Simulation summary

Mg2GeTe4 [I-42m] by DFT-PBEsol (remark: doubtful) => hole mass (harmonic mean over directions) 0.645 m_e
Zn2BeSe2Te [P3m1] by TASK => hole mass (harmonic mean over directions) 0.361 m_e
GaCd2LiTe4 [I-4] by DFT-PBEsol => hole mass (harmonic mean over directions) 0.258 m_e, shear modulus (Hill average) 13.56 GPa, Young's modulus (Hill average) 36.01 GPa, elastic constant C11 47.06 GPa, elastic constant C12 30.10 GPa
YAu5S4 [P-1] by DFT (r2SCAN) => hole mass (harmonic mean over directions) 0.807 m_e
C7H3F2As [P2_1/m], pressure: 4 GPa by r2SCAN+D3(BJ) (remark: doubtful) => hole mass (harmonic mean over directions) 1.989 m_e
monoclinic Gd2O3 by DFT-PBEsol => hole mass (harmonic mean over directions) 1.664 m_e, largest spin moment on one atom 6.782 μB
Pt2SnS3Se3 [P3m1], -2.4% (0001) biaxial strain by HSE06+D3 (remark: doubtful: two programs disagree under rVV10) => hole mass (harmonic mean over directions) 0.574 m_e
SrO [P6_3/mmc], (11-20) biaxial strain, ε∥ = +2%, ε⊥ = 0 by DFT (r2SCAN) => hole mass (harmonic mean over directions) 0.857 m_e, median energy of the optical transitions 8.691 eV, energy relative to the unstrained cell 8.743 meV/atom, mean in-plane stress, positive in tension 4.198 GPa
Sn2MgI6 [C2/m] by DFT (LDA) => hole mass (harmonic mean over directions) 1.075 m_e, shear modulus (Hill average) 7.76 GPa, Young's modulus (Hill average) 20.96 GPa, Poisson's ratio (Hill average) 0.350
In2CaSe4 [P-42m] by DFT-PBEsol (remark: doubtful) => hole mass (harmonic mean over directions) 1.461 m_e
AlGa4In3As8 [Pm] by DFT (r2SCAN) => hole mass (harmonic mean over directions) 0.094 m_e, median energy of the optical transitions 3.994 eV
TiHfCa3O7 [I4mm], pressure: 12 GPa by DFT (r2SCAN) => hole mass (harmonic mean over directions) 1.310 m_e
TaAuBr6 [R-3] by DFT-PBEsol => hole mass (harmonic mean over directions) 0.527 m_e
Ga5Al3Se7S [P3m1], +3% shear strain between [11-20] and [0001] by rev-vdW-DF2 => hole mass (harmonic mean over directions) 0.341 m_e, energy relative to the unstrained cell 0.590 meV/atom, shear stress 0.261 GPa
YSiNO2 [Imma] by TM => hole mass (harmonic mean over directions) 0.610 m_e
TaPbNO2 [P4mm], cell parameters taken from CaTaNO2 by SCAN => hole mass (harmonic mean over directions) 0.352 m_e
PdRbCsGe2 [P-6m2] by HISS+SOC (remark: doubtful) => hole mass (harmonic mean over directions) 0.612 m_e
GaB3NPAs2 [Cm] by MGGAC => hole mass (harmonic mean over directions) 0.320 m_e, median energy of the optical transitions 6.187 eV
Li5PS4Cl2 [Amm2], -3% uniaxial strain along [010] by DFT (LDA) => hole mass (harmonic mean over directions) 1.120 m_e
C10H15N3O8 [P1] by rVV10 (remark: doubtful) => hole mass (harmonic mean over directions) 5.202 m_e
SrClI [C2/m], cell parameters taken from CaClI by HSE06+D3(BJ) (remark: doubtful) => hole mass (harmonic mean over directions) 1.016 m_e
monoclinic CBr4 [C2/c], at 8 GPa by vdW-DF2 (remark: doubtful) => hole mass (harmonic mean over directions) 0.965 m_e
Sc2In3Al2N7 [I4mm] by r2SCAN-L (remark: doubtful: the gap is so narrow that the bands may be inverted) => hole mass (harmonic mean over directions) 0.589 m_e
SnHf3S5Se3 [P3m1] by rev-vdW-DF2 => hole mass (harmonic mean over directions) 0.608 m_e